First-principles data

[MACE-MPA-0 (machine-learned potential)] NaBiTiSnO6 [R3, No. 146]: V/N = 12.7 Å³/atom
[LDA] (100)-oriented HfTi2 surface [C2/m, No. 12], 21.2 Å film: work function = 3.14 eV